First-principles data

| compound | space group | method | bulk elastic modulus [GPa] |
|---|---|---|---|
| CuNi2Sb | #225 | r²SCAN | 169 |
| AuCuS | #67 | r²SCAN | 73 |
| Sc3AsTe | P21/m | r2SCAN+rVV10 | 77 |
| AgNbO3 | C2/m | r²SCAN | 66 |
| Tl3BO3 | P63/m | r²SCAN | 26 |
| NaTe | #60 | r2SCAN+rVV10 | 25 |
| Co2Mn | #164 | r²SCAN | 161 |
| orthorhombic NiGe | Pnma | PBEsol | 156 |
| alpha-ThSi2-type lanthanum disilicide | #141 | r²SCAN | 82 |
| orthorhombic CuSrO2 | - | r2SCAN+U | 101 |
| Hf2YB6 | #191 | PBEsol | 228 |
| Cu2HgSiSe4 | Pmn21 | r²SCAN | 66 |
| GaZr4Se8 | R-3m | r2SCAN+rVV10 | 29 |
| Ti5Ga2N3 | #166 | PBEsol | 185 |
| α-sodium disilicate | - | r²SCAN | 47 |
| Ni2NbSn | Fm-3m | r²SCAN | 189 |
| CoTi7(CO3)16 | P-1 | r²SCAN | 36 |
| GaHgSbTe | #31 | r2SCAN+rVV10 | 45 |
| Mo6LuGd3O24 | #1 | r²SCAN | 70 |
| YbCsS2 | #194 | r2SCAN+rVV10 | 45 |
| Cu3AsS4 | #215 | r²SCAN | 23 |
| Hf2Mn3Ni | R-3m | r²SCAN | 113 |
| Ti2Cu2CsTe8 | #8 | r2SCAN+rVV10 | 30 |
| Al4Mg8Ba | #139 | r²SCAN | 46 |
| CoO2 (cobalt dioxide) | #58 | r2SCAN+U | 247 |
| Cd5Au | #189 | r²SCAN | 58 |
| CdCo15C16O48 | #148 | r2SCAN+U | 131 |
| ZnBa2N2 | #139 | r2SCAN+rVV10 | 61 |
| Ca3Pd2O7 | Cmc21 | r²SCAN | 148 |
| Zn4BeS5 | I-4 | r²SCAN | 82 |
| ZnSb4N6H18S7 | #2 | r2SCAN+D4 | 19 |
| Ga2Pt3Nd | #191 | r²SCAN | 166 |